Simulation summary

vdW-DF3-opt1 predicts that ordered WS0.5Se1.5 [Pmm2, No. 25] has a computed widest DOS gap near the Fermi level EF of 0.889 eV and a computed energy gap between occupied and unoccupied states of 0.889 eV.